ZrHfS₃O (space group Imma), Imm2 chemical order, 36% hetero-pairs by PW91 (remark: doubtful: it includes the strain energy of another functional's geometry) → energy relative to the Amm2 order 26.65 meV/atom
GaInSe₂ (space group P-6m2) by PBE+D3 → volume 27.7 Å³/atom
MoWSe₂Te₂ (space group P3m1) by HSE06@PBE → calculated band gap 0.98 eV
PtTe (space group P6₃/mmc) by GGA-PBE (remark: doubtful) → formation energy -0.16 eV/atom
ZnHg₄Te₅ (space group I-4m2) by PBE+D3 → formation energy -0.13 eV/atom
NbVS₄, ultrathin sheet, uniaxially strained by +1% along a shortest lattice vector by GGA-PBE → magnetic moment 0.29 μB/atom
LuH₂Cl (space group P6/mmm), at the lattice parameters of YH₂Cl by PET-OMAD-S (machine-learned potential) (remark: without LO-TO splitting) → highest zone-center phonon 1128 cm-1
Ga₄P₃As (space group I-42m) by r²SCAN → transverse speed of sound in a polycrystal 3.525 km/s, elastic Debye temperature 422.6 K
Bi₂Pd₂Ba (space group P4/mmm) by vdW-DF-C09 → volume 26.9 Å³/atom
HfCd₂O₄ (space group Pbam) by SevenNet-l3i5 (machine-learned potential) → formation energy -2.08 eV/atom
Ga₂Sc₅N₇ (space group R-3m) by PET-OMat-S (machine-learned potential) → volume 11.0 Å³/atom
PtIrGe₂ (space group Pmc2₁), -3.6% isotropic strain within the (010) plane by MACE-MPA-0 (machine-learned potential) → volume 15.9 Å³/atom